First-principles data

crystal; symmetry; system; method; remark; result
tetragonal TaNb2Mo5; I4/mmm; (100) facet, slab thickness = 4.5 Å; GGA-PBEsol; doubtful; density of states within about 0.2 eV of the Fermi level 1.325 states/eV per atom
trigonal InAl2PSb2; P3m1; neutral Al-on-Sb antisite (AlSb) (next to 1 Al and 3 In), simulation box of 54 atoms; GGA-PBEsol; -; density of states within about 0.4 eV of the Fermi level 0.104 states/eV per atom
orthorhombic ordered GeS0.5Se0.5; Pmc2_1; atomically thin sheet, layer number N = 1; rev-vdW-DF2; -; hole mass (harmonic mean over directions) 0.296 m_e
tetragonal Cu2AsO4; I4_1/amd; Sn replacing As (SnAs), 1 out of 4; r2SCAN meta-GGA; -; substitution energy -0.80 eV